Relaxed structures from a DFT study of As on Si's site at the 90° Shockley partial in Si (Fd-3m)

They can include metastable forms and reference structures, such as a clean host or a free molecule. Learned potentials proposed many of the starting structures, and made any amorphous part.

The defect in the dipole's cell (AsSi575, charge -1), relaxed in r2SCAN:
576
Lattice="18.8433 -18.9121 -0.0004 21.0148 18.9121 -0.0003 0 0 15.3992" pbc="T T T"
Si 16.46 -12.992 0.04
Si 23.086 -12.989 0.045
Si 18.674 -12.202 0.036
Si 25.257 -12.152 0.04
Si 11.929 -9.859 0.027
Si 18.64 -9.842 -0.002
Si 7.475 -6.662 0.049
Si 9.705 -5.792 0.045
Si 30.734 3.351 0.04
Si 30.72 5.771 0.032
Si 32.95 6.653 0.038
Si 26.255 9.051 0.003
Si 28.495 9.85 0.03
Si 21.786 9.851 -0.002
Si 15.167 12.177 0.026
Si 21.754 12.211 0.033
Si 17.343 13.006 0.032
Si 23.97 12.997 0.044
Si 21.011 -16.151 0.094
Si 16.559 -15.352 0.076
Si 9.695 -3.375 0.067
Si 31.807 -2.846 0.063
Si 5.069 -2.75 0.104
Si 35.364 2.754 0.081
Si 8.648 2.9 0.129
Si 4.343 3.57 0.099
Si 17.247 15.358 0.074
Si 23.873 15.357 0.084
Si 19.425 16.164 0.083
Si 31.377 -0.548 0.18
Si 37.967 -0.388 0.16
Si 2.489 0.403 0.18
Si 35.716 0.399 0.198
Si 4.744 -0.393 0.254
Si 9.092 0.621 0.53
Si 11.359 0.631 1.427
As 29.032 -0.543 1.685
Si 15.738 -0.396 1.698
Si 26.41 -3.581 1.838
Si 13.146 -3.476 1.826
Si 19.892 -3.542 1.841
Si 28.617 -2.886 1.824
Si 15.445 -2.742 1.825
Si 22.125 -2.735 1.838
Si 22.369 -0.382 1.792
Si 17.997 0.395 1.768
Si 24.614 0.408 1.756
Si 18.28 2.745 1.824
Si 24.955 2.749 1.848
Si 11.775 2.913 1.787
Si 20.516 3.55 1.841
Si 13.989 3.6 1.807
Si 14.052 5.939 1.847
Si 15.292 -9.845 1.926
Si 21.946 -9.844 1.922
Si 28.521 -9.79 1.872
Si 17.523 -9.058 1.918
Si 24.141 -9.035 1.915
Si 30.736 -6.779 1.87
Si 17.555 -6.695 1.88
Si 24.159 -6.692 1.881
Si 13.082 -5.858 1.879
Si 19.787 -5.902 1.876
Si 26.363 -5.92 1.864
Si 27.258 3.48 1.85
Si 20.628 5.909 1.874
Si 27.333 5.858 1.894
Si 29.597 6.611 1.949
Si 16.258 6.707 1.869
Si 22.862 6.699 1.886
Si 9.686 6.805 1.865
Si 16.28 9.051 1.905
Si 22.897 9.062 1.919
Si 11.904 9.818 1.871
Si 25.13 9.844 1.932
Si 18.477 9.857 1.916
Si 17.698 -16.144 2.009
Si 19.894 -15.35 2.011
Si 13.089 -13.031 1.968
Si 19.788 -12.994 1.967
Si 15.315 -12.217 1.958
Si 21.985 -12.198 1.963
Si 10.813 -9.034 1.954
Si 10.826 -6.628 1.958
Si 32.91 -5.959 1.95
Si 6.319 -5.89 1.979
Si 32.85 -3.625 1.994
Si 6.247 -3.517 2.016
Si 34.986 -2.75 2.002
Si 8.467 -2.65 2.028
Si 31.952 2.634 1.991
Si 5.441 2.769 2.034
Si 34.171 3.509 1.993
Si 7.568 3.664 2.041
Si 7.509 5.996 1.971
Si 29.61 9.02 1.954
Si 18.44 12.211 1.952
Si 25.107 12.215 1.964
Si 20.639 13.004 1.963
Si 20.536 15.36 2.002
Si 22.734 16.151 2.015
Si 1.419 -0.4 2.098
Si 34.582 -0.408 2.111
Si 39.028 0.409 2.084
Si 32.275 0.276 2.189
Si 5.811 0.422 2.203
Si 8.09 -0.311 2.389
Si 12.373 -0.304 3.422
Si 27.83 0.319 3.593
Si 14.665 0.407 3.599
Si 12.024 -2.647 3.742
Si 19.061 -0.399 3.707
Si 25.604 -0.4 3.696
Si 21.308 0.41 3.725
Si 14.994 2.751 3.725
Si 10.774 3.763 3.737
Si 18.635 -9.846 3.848
Si 25.225 -9.822 3.844
Si 14.164 -9.056 3.847
Si 20.848 -9.052 3.842
Si 27.421 -9.045 3.801
Si 14.194 -6.674 3.809
Si 20.875 -6.695 3.807
Si 27.421 -6.726 3.789
Si 29.637 -6.043 3.781
Si 16.447 -5.905 3.8
Si 23.087 -5.892 3.802
Si 29.641 -3.736 3.759
Si 16.546 -3.542 3.758
Si 23.178 -3.538 3.772
Si 18.805 -2.752 3.763
Si 25.393 -2.751 3.762
Si 28.355 2.645 3.773
Si 21.597 2.76 3.768
Si 17.217 3.54 3.753
Si 23.857 3.549 3.776
Si 17.322 5.897 3.789
Si 23.966 5.911 3.809
Si 10.78 6.068 3.777
Si 12.999 6.746 3.777
Si 19.537 6.7 3.803
Si 26.222 6.675 3.821
Si 13.002 9.067 3.797
Si 19.57 9.059 3.836
Si 15.197 9.845 3.831
Si 21.786 9.85 3.848
Si 21.011 -16.153 3.943
Si 16.55 -15.356 3.924
Si 16.454 -12.996 3.888
Si 23.085 -12.991 3.894
Si 18.669 -12.206 3.885
Si 25.256 -12.155 3.89
Si 11.925 -9.863 3.877
Si 7.476 -6.663 3.897
Si 9.706 -5.792 3.894
Si 9.697 -3.375 3.916
Si 31.769 -2.864 3.935
Si 35.352 2.751 3.929
Si 30.714 3.345 3.891
Si 4.343 3.568 3.948
Si 30.708 5.769 3.885
Si 32.941 6.647 3.889
Si 26.254 9.054 3.854
Si 28.495 9.849 3.878
Si 15.163 12.181 3.869
Si 21.754 12.21 3.883
Si 17.339 13.008 3.88
Si 23.971 12.996 3.894
Si 17.239 15.361 3.921
Si 23.874 15.356 3.933
Si 19.418 16.163 3.931
Si 5.07 -2.75 3.953
Si 37.932 -0.392 4
Si 2.492 0.402 4.027
Si 35.659 0.391 4.029
Si 8.649 2.9 3.979
Si 4.747 -0.393 4.103
Si 31.282 -0.582 4.243
Si 9.095 0.621 4.379
Si 29.038 -0.606 5.326
Si 11.361 0.631 5.276
Si 15.735 -0.395 5.553
Si 17.994 0.396 5.626
Si 24.599 0.414 5.639
Si 11.776 2.914 5.637
Si 28.521 -9.791 5.722
Si 30.735 -6.776 5.716
Si 17.554 -6.695 5.731
Si 24.161 -6.693 5.73
Si 13.082 -5.858 5.729
Si 19.786 -5.903 5.728
Si 26.365 -5.922 5.711
Si 26.426 -3.585 5.684
Si 13.146 -3.476 5.676
Si 19.889 -3.544 5.695
Si 28.639 -2.892 5.663
Si 15.445 -2.742 5.677
Si 22.121 -2.737 5.696
Si 22.359 -0.384 5.66
Si 18.279 2.745 5.677
Si 24.952 2.754 5.701
Si 27.257 3.482 5.706
Si 13.989 3.6 5.658
Si 20.514 3.55 5.696
Si 14.052 5.94 5.698
Si 20.627 5.909 5.726
Si 27.331 5.861 5.745
Si 16.258 6.708 5.717
Si 22.861 6.699 5.738
Si 9.687 6.804 5.715
Si 11.903 9.819 5.719
Si 13.088 -13.026 5.818
Si 19.787 -12.995 5.816
Si 15.315 -12.215 5.808
Si 21.984 -12.199 5.813
Si 15.291 -9.844 5.776
Si 21.946 -9.844 5.772
Si 17.523 -9.058 5.768
Si 10.813 -9.033 5.804
Si 24.141 -9.036 5.765
Si 10.826 -6.627 5.808
Si 32.914 -5.967 5.799
Si 6.32 -5.891 5.828
Si 31.951 2.647 5.85
Si 34.175 3.514 5.844
Si 7.51 5.996 5.82
Si 29.595 6.616 5.802
Si 29.609 9.023 5.804
Si 16.28 9.052 5.751
Si 22.897 9.062 5.77
Si 25.13 9.844 5.783
Si 18.477 9.857 5.764
Si 18.44 12.211 5.799
Si 25.108 12.215 5.814
Si 20.639 13.004 5.811
Si 20.537 15.36 5.848
Si 17.696 -16.145 5.855
Si 19.893 -15.351 5.858
Si 32.849 -3.634 5.852
Si 6.249 -3.518 5.864
Si 34.986 -2.755 5.856
Si 8.468 -2.651 5.877
Si 1.414 -0.401 5.938
Si 39.018 0.407 5.917
Si 5.443 2.769 5.883
Si 7.569 3.664 5.891
Si 22.735 16.15 5.862
Si 34.607 -0.409 5.991
Si 5.817 0.422 6.049
Si 32.31 0.3 6.136
Si 8.093 -0.312 6.237
Si 12.37 -0.304 7.274
Si 28.048 0.307 7.34
Si 25.746 -0.391 7.498
Si 14.661 0.407 7.452
Si 27.425 -6.723 7.639
Si 29.644 -6.043 7.635
Si 29.65 -3.739 7.606
Si 16.546 -3.54 7.61
Si 23.201 -3.528 7.619
Si 18.806 -2.751 7.616
Si 25.422 -2.736 7.602
Si 12.023 -2.647 7.593
Si 19.063 -0.398 7.565
Si 21.311 0.411 7.589
Si 28.395 2.652 7.614
Si 14.993 2.752 7.577
Si 21.599 2.761 7.621
Si 17.215 3.541 7.603
Si 23.862 3.549 7.632
Si 10.773 3.762 7.588
Si 17.321 5.898 7.639
Si 10.779 6.068 7.628
Si 12.997 6.749 7.627
Si 13 9.07 7.647
Si 16.458 -12.991 7.738
Si 23.086 -12.99 7.743
Si 18.673 -12.202 7.735
Si 25.257 -12.154 7.739
Si 11.929 -9.855 7.727
Si 18.639 -9.842 7.698
Si 25.227 -9.82 7.694
Si 14.167 -9.052 7.697
Si 20.853 -9.047 7.692
Si 27.423 -9.043 7.651
Si 7.475 -6.661 7.748
Si 14.195 -6.67 7.659
Si 20.884 -6.689 7.656
Si 16.449 -5.903 7.651
Si 23.098 -5.884 7.651
Si 9.705 -5.792 7.745
Si 30.732 3.372 7.75
Si 30.718 5.787 7.738
Si 23.967 5.911 7.662
Si 19.536 6.7 7.653
Si 26.224 6.672 7.676
Si 32.949 6.658 7.74
Si 19.57 9.059 7.685
Si 26.254 9.053 7.706
Si 15.198 9.841 7.68
Si 21.786 9.85 7.698
Si 28.495 9.851 7.73
Si 15.168 12.175 7.718
Si 21.755 12.21 7.73
Si 17.343 13.005 7.729
Si 23.971 12.995 7.743
Si 21.013 -16.151 7.789
Si 16.558 -15.351 7.772
Si 9.695 -3.375 7.766
Si 31.782 -2.881 7.8
Si 5.072 -2.751 7.8
Si 37.958 -0.391 7.848
Si 35.361 2.756 7.778
Si 8.648 2.9 7.829
Si 4.345 3.569 7.796
Si 17.246 15.357 7.771
Si 23.876 15.355 7.78
Si 19.424 16.162 7.779
Si 4.75 -0.393 7.945
Si 2.498 0.404 7.864
Si 35.7 0.4 7.886
Si 31.336 -0.601 8.169
Si 9.091 0.621 8.23
Si 11.357 0.631 9.127
Si 29.097 -0.598 9.206
Si 15.733 -0.395 9.404
Si 26.444 -3.571 9.532
Si 13.145 -3.475 9.527
Si 19.902 -3.539 9.543
Si 28.662 -2.883 9.513
Si 15.444 -2.741 9.527
Si 22.139 -2.732 9.542
Si 22.425 -0.384 9.493
Si 17.992 0.397 9.478
Si 24.698 0.4 9.461
Si 18.279 2.746 9.527
Si 24.977 2.748 9.546
Si 11.774 2.913 9.488
Si 13.987 3.602 9.509
Si 20.515 3.552 9.546
Si 14.05 5.942 9.548
Si 15.296 -9.839 9.626
Si 21.951 -9.839 9.621
Si 28.522 -9.789 9.574
Si 17.528 -9.054 9.618
Si 24.146 -9.03 9.615
Si 30.738 -6.772 9.573
Si 17.56 -6.69 9.58
Si 24.17 -6.685 9.58
Si 13.083 -5.856 9.58
Si 19.793 -5.898 9.577
Si 26.375 -5.911 9.561
Si 27.282 3.47 9.555
Si 20.627 5.911 9.576
Si 27.341 5.852 9.593
Si 16.257 6.707 9.567
Si 22.862 6.7 9.59
Si 9.687 6.806 9.566
Si 16.281 9.05 9.6
Si 22.897 9.063 9.621
Si 11.904 9.822 9.573
Si 25.131 9.843 9.634
Si 18.478 9.855 9.613
Si 18.443 12.208 9.648
Si 17.706 -16.14 9.702
Si 19.9 -15.347 9.706
Si 13.097 -13.019 9.669
Si 19.793 -12.991 9.665
Si 15.323 -12.209 9.658
Si 21.989 -12.194 9.662
Si 10.814 -9.03 9.654
Si 10.826 -6.625 9.658
Si 32.922 -5.978 9.65
Si 6.319 -5.89 9.678
Si 32.87 -3.649 9.708
Si 6.247 -3.517 9.715
Si 35.001 -2.757 9.706
Si 8.466 -2.65 9.727
Si 31.97 2.654 9.702
Si 5.441 2.77 9.733
Si 34.189 3.523 9.695
Si 7.568 3.665 9.741
Si 7.509 5.997 9.671
Si 29.6 6.622 9.655
Si 29.61 9.027 9.655
Si 25.107 12.215 9.665
Si 20.642 13.002 9.659
Si 20.543 15.357 9.696
Si 22.74 16.151 9.709
Si 1.438 -0.398 9.779
Si 34.662 -0.404 9.839
Si 39.057 0.415 9.753
Si 5.809 0.422 9.9
Si 32.387 0.317 10.01
Si 8.088 -0.311 10.088
Si 12.367 -0.304 11.123
Si 28.122 0.286 11.277
Si 14.658 0.408 11.3
Si 12.021 -2.647 11.443
Si 19.082 -0.398 11.403
Si 25.796 -0.388 11.367
Si 21.341 0.407 11.418
Si 14.992 2.752 11.425
Si 10.772 3.763 11.438
Si 18.644 -9.838 11.547
Si 25.23 -9.816 11.544
Si 14.17 -9.049 11.547
Si 20.857 -9.043 11.542
Si 27.425 -9.035 11.501
Si 14.197 -6.669 11.509
Si 20.89 -6.685 11.506
Si 27.431 -6.713 11.49
Si 29.648 -6.024 11.489
Si 16.451 -5.902 11.499
Si 23.104 -5.878 11.501
Si 29.665 -3.715 11.467
Si 16.55 -3.538 11.457
Si 23.214 -3.522 11.469
Si 18.811 -2.749 11.461
Si 25.439 -2.728 11.455
Si 28.412 2.644 11.473
Si 21.608 2.759 11.465
Si 17.214 3.543 11.453
Si 23.872 3.543 11.474
Si 17.32 5.9 11.489
Si 23.971 5.906 11.508
Si 10.779 6.069 11.479
Si 19.536 6.702 11.503
Si 26.229 6.665 11.523
Si 12.996 6.751 11.479
Si 13 9.073 11.501
Si 19.569 9.06 11.536
Si 15.201 9.836 11.53
Si 21.785 9.852 11.549
Si 21.012 -16.15 11.641
Si 16.57 -15.344 11.621
Si 16.466 -12.985 11.587
Si 23.087 -12.988 11.594
Si 18.679 -12.197 11.584
Si 25.258 -12.151 11.59
Si 11.932 -9.853 11.577
Si 7.474 -6.661 11.599
Si 9.704 -5.792 11.595
Si 9.694 -3.374 11.617
Si 31.807 -2.875 11.643
Si 35.379 2.763 11.626
Si 30.745 3.375 11.6
Si 4.344 3.57 11.647
Si 30.725 5.789 11.587
Si 32.955 6.661 11.59
Si 26.256 9.048 11.555
Si 28.495 9.851 11.58
Si 15.173 12.167 11.57
Si 21.754 12.212 11.583
Si 17.348 13 11.578
Si 23.97 12.997 11.594
Si 17.257 15.35 11.62
Si 23.874 15.357 11.632
Si 19.434 16.161 11.626
Si 5.07 -2.75 11.652
Si 38.01 -0.388 11.679
Si 2.49 0.404 11.723
Si 35.783 0.417 11.706
Si 8.647 2.9 11.679
Si 4.745 -0.392 11.8
Si 31.405 -0.587 11.995
Si 9.089 0.621 12.081
Si 11.355 0.631 12.977
Si 29.192 -0.575 13.192
Si 15.737 -0.395 13.247
Si 22.421 -0.384 13.34
Si 17.998 0.396 13.315
Si 24.69 0.398 13.305
Si 11.774 2.913 13.337
Si 28.522 -9.787 13.423
Si 30.735 -6.761 13.428
Si 17.561 -6.689 13.429
Si 24.173 -6.681 13.43
Si 13.083 -5.857 13.429
Si 19.793 -5.897 13.425
Si 26.379 -5.901 13.412
Si 26.458 -3.559 13.387
Si 13.146 -3.475 13.375
Si 19.901 -3.538 13.389
Si 28.676 -2.856 13.379
Si 15.445 -2.741 13.374
Si 22.137 -2.732 13.387
Si 18.281 2.746 13.373
Si 24.976 2.745 13.395
Si 27.28 3.463 13.403
Si 13.988 3.601 13.358
Si 20.518 3.55 13.39
Si 27.342 5.847 13.445
Si 14.051 5.94 13.397
Si 20.629 5.91 13.423
Si 16.257 6.708 13.419
Si 22.863 6.698 13.435
Si 9.687 6.808 13.415
Si 11.902 9.831 13.425
Si 13.106 -13.014 13.518
Si 19.791 -12.991 13.516
Si 15.328 -12.205 13.508
Si 21.988 -12.193 13.513
Si 15.299 -9.836 13.476
Si 21.952 -9.838 13.472
Si 17.529 -9.052 13.467
Si 10.814 -9.031 13.504
Si 24.147 -9.026 13.465
Si 10.826 -6.626 13.508
Si 32.926 -5.979 13.497
Si 6.319 -5.89 13.529
Si 35.007 -2.759 13.546
Si 31.993 2.657 13.539
Si 34.2 3.53 13.542
Si 7.51 5.998 13.521
Si 29.6 6.618 13.503
Si 29.61 9.024 13.505
Si 16.28 9.052 13.455
Si 22.897 9.062 13.469
Si 25.13 9.844 13.482
Si 18.477 9.856 13.466
Si 18.442 12.21 13.502
Si 25.107 12.215 13.514
Si 20.64 13.004 13.512
Si 17.702 -16.141 13.557
Si 19.897 -15.348 13.559
Si 32.876 -3.656 13.552
Si 6.246 -3.517 13.566
Si 8.466 -2.65 13.578
Si 1.424 -0.398 13.643
Si 34.755 -0.398 13.635
Si 39.036 0.411 13.626
Si 5.441 2.77 13.584
Si 7.568 3.665 13.591
Si 20.54 15.36 13.551
Si 22.737 16.152 13.564
Si 32.538 0.346 13.763
Si 5.809 0.422 13.752
Si 8.087 -0.311 13.939
Si 12.371 -0.304 14.972
Si 28.015 0.301 15.109
Si 14.663 0.407 15.147
Si 19.07 -0.399 15.247
Si 25.728 -0.391 15.242
Si 27.428 -6.713 15.34
Si 29.642 -6.016 15.35
Si 16.449 -5.903 15.348
Si 23.097 -5.883 15.35
Si 29.669 -3.703 15.321
Si 16.548 -3.54 15.306
Si 23.198 -3.527 15.317
Si 18.808 -2.751 15.309
Si 25.417 -2.735 15.301
Si 12.023 -2.647 15.292
Si 21.321 0.409 15.258
Si 28.392 2.646 15.337
Si 14.994 2.751 15.274
Si 21.603 2.759 15.313
Si 17.217 3.541 15.301
Si 23.866 3.544 15.32
Si 10.773 3.763 15.287
Si 17.322 5.898 15.339
Si 10.78 6.068 15.327
Si 12.998 6.748 15.326
Si 13.001 9.069 15.346
Si 25.229 -9.817 15.394
Si 14.167 -9.053 15.396
Si 20.853 -9.047 15.391
Si 27.424 -9.035 15.351
Si 14.196 -6.671 15.358
Si 20.883 -6.689 15.355
Si 23.969 5.907 15.357
Si 19.537 6.7 15.352
Si 26.225 6.67 15.369
Si 19.57 9.059 15.386
Si 15.199 9.843 15.384
